DFT results

Mg3Pt2PdGa3 [P-62m], (10-10) surface, 6.0 Å film | HSEsol | calculated E_gap 0.00 eV
WSiO₄ [I4̄m2, No. 119] | PBEsol | calculated E_gap 0.00 eV
Zr2PtGe, (010) film, about 8 Å thick (on the ordered crystal's own axes), with Pd for the outermost Pt | HISS | calculated E_gap 0.00 eV
ordered LaNiGe₀.₅Si₀.₅(112̄0) [P6̄m2, No. 187], 4.1 Å film | HSE06 | calculated E_gap 0.00 eV